According to r²SCAN, Al2GeO5 in Cmcm has an electron effective mass m* of 0.45 m_0.
At the GGA-PBEsol level, Mg3Cd3Se2Te4 in P3m1 (ε_biax = +1% in the (0001) plane) shows a theoretical VBM–CBM gap of 0.9 eV.